Computed values

[r2SCAN+rVV10 with HSE06 band edges] hexagonal CdS, Mn substitutional on Cd (remark: this method missed its lab check): highest stable defect charge state = 1 e, lowest stable charge state q = 0.00 e